Simulation summary

| crystal | space group | case | theory | adsorption energy of OOH by r2SCAN [eV] |
|---|---|---|---|---|
| ScBr (scandium bromide) | #166 | (0001)-oriented surface | r2SCAN | 4.61 |
| Cu$_2$SiTe$_2$Se | #44 | (100)-oriented surface | r2SCAN | 2.62 |
| Ag$_5$In$_2$O$_6$ (silver indium oxide) | #162 | (11$\bar{2}$1)-oriented surface | r2SCAN | 4.34 |
| intermetallic LiMgAg$_3$ | #11 | - | r2SCAN | 2.13 |
| kusachiite (Bi$_2$CuO$_4$) | - | (001)-oriented surface | r2SCAN | 4.10 |